## SrAcFeTaO₆ [P2₁, no. 4]
r2SCAN+U results
maximum local magnetic moment: 3.43 μ_B
magnetization: 0.00 T
energy by which FM order is favored over the best competing order: -5 meV per magnetic atom

## Cs₂AuI [Fm3̄m, no. 225]
r2SCANh results
formation enthalpy: -1.06 eV/atom

## NbCoPd₄ [Amm2, no. 38], double counting: fixed, bands: r2scan, kelvin: 600
r2SCAN+DMFT at 600 K with a fixed double counting, paramagnetic results
band gap of the paramagnetic state from DMFT: 0.0 eV
DMFT quasiparticle mass enhancement m*/mb: 1.49
linear specific-heat coefficient γ (DMFT, per f.u.): 12.2 mJ/(mol K²)
DMFT long-time local moment along one axis in the paramagnetic state, maximum over sites: 0.51 μ_B
largest instantaneous local magnetic moment along one axis from DMFT: 1.72 μ_B

## BaV3Rh5 [P21/m]
r²SCAN results
ρ: 7.94 g/cm³
energy above the convex hull of competing phases: 91 meV/atom
E_coh: 5.12 eV/atom
DOS at the Fermi level: 0.78 per eV per atom

## ordered Cs₁.₅Rb₀.₅O₃ [R3̄c, no. 167]
r2SCAN+rVV10 results
remark: the magnetic order is undecided
magnetic moment: 0.20 μB/atom

## GeTaS4 [I-42m]
r2SCAN+rVV10 results
V/N: 24.3 Å³ per atom

## SrSi₈ [R3̄m, no. 166]
r²SCAN results
formation enthalpy: -0.10 eV/atom

## NiCu₄P₂ [R3̄m, no. 166]
r2SCAN+rVV10 results
magnetic moment: 0.00 μB/atom

## Sc2SnO5 [P21/c]
r²SCAN results
formation enthalpy: -3.06 eV/atom

## DyMn₂Si₂ [I4/mmm, no. 139]
r²SCAN results
remark: 4f moments left out
maximum local magnetic moment: 2.36 μ_B
magnetization: 0.00 T
unsigned degree of spin polarisation at EF: 0.00 %
energy by which FM order is favored over the best competing order: -30 meV per magnetic atom
experimental value: saturation moment per atom 1.31 μB (ThCr2Si2 type, powder, 4.2 K, at 20 kOe, Faraday method)

## BiPtTiO6 [P21/c]
r2SCAN+rVV10 results
formation enthalpy: -1.71 eV/atom

## ZnCrF₄ [P2₁/c, no. 14]
r2SCAN+U results
remark: the magnetic order is undecided
maximum local magnetic moment: 3.14 μ_B
magnetization: 0.64 T
energy by which FM order is favored over the best competing order: 0.0 meV per magnetic atom

## YScMnNiIr [Cm, no. 8]
r²SCAN results
magnetic moment: 0.00 μB/atom

## Cr2GeO5 [P41]
r2SCAN+U results
magnetic moment: 0.00 μB/atom

## NiVO3 [Cc]
r2SCAN+U results
magnetic moment: 0.00 μB/atom

## Pt₂CrTiO₆ [P1̄, no. 2]
r2SCAN+U results
remark: the magnetic order is undecided
magnetic moment: 0.00 μB/atom